r2SCAN+rVV10 gives Mn at the CSL interface of Ir(111) with two graphene layers (1 solute atom/0.83 nm², supercell matching 13:16 surface cells, rotation θ = 13.9°, ε(graphene) = -0.5%, -0.5%) (remark: the same calculation in r2SCAN missed its lab check; an idealized interface, with no sites tried inside the graphene) a change in Griffith work of interfacial separation per solute atom (Rice-Wang, negative if embrittling), solute on the iridium fracture surface of 0.00 eV and a solute-induced change in work of separation, with the solute on the Ir side after fracture of 0.00 J/m². DFT-PBEsol gives layered hexagonal phase of AlN containing zinc at 16.7% and titanium at 16.7% of the cation sites, constrained to stay flat (film constrained in plane to the (0001) net of the wurtzite phase, equibiaxial strain -3%, alloy modeled by one Al₃₂Zn₈Ti₈N₄₈ SQS) (remark: not checked against measurements) a total energy difference with respect to the wurtzite-phase film of 527.0 meV per formula unit.